Compound  Space group  Method  Result
β-dipotassium carbonate  -  r2SCAN  electron density of states mass 0.60 m_e; effective density of conduction states at 300 K 1.2e+19 per cm³; distance to the next conduction band 1.55 eV; hole mass 6.3 m_e; hole density of states mass 10 m_e; effective density of valence states at 300 K 8.3e+20 per cm³
cesium cobalt trichloride  No. 194  r2SCAN+U+rVV10  electron density of states mass 17 m_e; effective density of conduction states at 300 K 1.8e+21 per cm³; distance to the next conduction band of its spin 0.00 eV; hole mass 3.2 m_e; hole density of states mass 5.5 m_e; effective density of valence states at 300 K 3.2e+20 per cm³
La2Fe2O3S2  No. 139  r2SCAN  electron density of states mass 16 m_e; effective density of conduction states at 300 K 1.5e+21 per cm³; distance to the next conduction band of its spin 0.56 eV; hole mass 5.5 m_e; hole density of states mass 6.9 m_e; effective density of valence states at 300 K 4.5e+20 per cm³
BaCuF6  P-1  r2SCAN  electron density of states mass 6.9 m_e; effective density of conduction states at 300 K 4.6e+20 per cm³; distance to the next conduction band of its spin 0.55 eV; hole mass 8.1 m_e; hole density of states mass 11 m_e; effective density of valence states at 300 K 9.8e+20 per cm³
BaCuNpSe3  No. 11  r2SCAN+rVV10  electron density of states mass 0.30 m_e; effective density of conduction states at 300 K 4.1e+18 per cm³; distance to the next conduction band of its spin 0.37 eV; distance to the conduction bottom of the other spin 0.33 eV; hole mass 1.1 m_e; hole density of states mass 1.0 m_e
TlW2MoO8  P-3m1  r2SCAN+U  electron density of states mass 2.3 m_e; effective density of conduction states at 300 K 8.7e+19 per cm³; distance to the next conduction band of its spin 0.15 eV; hole mass 3.1 m_e; hole density of states mass 7.7 m_e; effective density of valence states at 300 K 5.4e+20 per cm³
Al2S2BrCl  No. 8  r2SCAN+rVV10  electron density of states mass 2.1 m_e; effective density of conduction states at 300 K 7.5e+19 per cm³; distance to the next conduction band 0.60 eV; hole mass 1.5 m_e; hole density of states mass 4.4 m_e; effective density of valence states at 300 K 2.3e+20 per cm³
NaErSi2O6  No. 15  r2SCAN  electron density of states mass 0.46 m_e; effective density of conduction states at 300 K 7.8e+18 per cm³; distance to the next conduction band 1.53 eV; hole mass 2.6 m_e; hole density of states mass 2.7 m_e; effective density of valence states at 300 K 1.1e+20 per cm³
nickel dioxide  No. 186  r2SCAN+U+rVV10  electron density of states mass 2.9 m_e; effective density of conduction states at 300 K 1.3e+20 per cm³; distance to the next conduction band 0.42 eV; hole mass 3.8 m_e; hole density of states mass 13 m_e; effective density of valence states at 300 K 1.2e+21 per cm³
K2Cu2SeS  No. 38  r2SCAN+rVV10  electron density of states mass 0.63 m_e; effective density of conduction states at 300 K 1.3e+19 per cm³; distance to the next conduction band 0.31 eV; hole mass 0.63 m_e; hole density of states mass 2.4 m_e; effective density of valence states at 300 K 9.2e+19 per cm³
Mg2Ti3O8  P63mc  r2SCAN  electron density of states mass 7.9 m_e; effective density of conduction states at 300 K 5.6e+20 per cm³; distance to the next conduction band 0.00 eV; hole mass 6.1 m_e; hole density of states mass 18 m_e; effective density of valence states at 300 K 1.9e+21 per cm³
Mg2Mn2Ta2O9  No. 165  r2SCAN+U  electron density of states mass 1.6 m_e; effective density of conduction states at 300 K 5.1e+19 per cm³; distance to the next conduction band of its spin 0.16 eV; hole mass 6.5 m_e; hole density of states mass 7.3 m_e; effective density of valence states at 300 K 4.9e+20 per cm³